{"formula": "Cd2SSe", "sg": "P-4m2, tetragonal", "case": "+2% [001] uniaxial strain", "xc": "GLLB-SC", "direction-averaged hole mass mh (harmonic mean) [m_0]": 0.312}